- ordinary Si-Si bond with an additional fluorine atom close to the interface between SiO₂ and Si₀.₅Ge₀.₅(001) coherently strained to Si, d_int = 1.6 Å (in Si₀.₅Ge₀.₅, from interface #1): r2SCAN (remark: one site in one model; its depth differs with its charge; not checked against measurements) energy to release F into an interstitial site 8.4 Å into Si₀.₅Ge₀.₅, Fermi level mid-gap in Si₀.₅Ge₀.₅ 1.18 eV, binding energy of F (positive for bound) referenced to the F interstitial 8.4 Å deep in Si₀.₅Ge₀.₅, E_F at the conduction-band minimum of Si₀.₅Ge₀.₅ 1.18 eV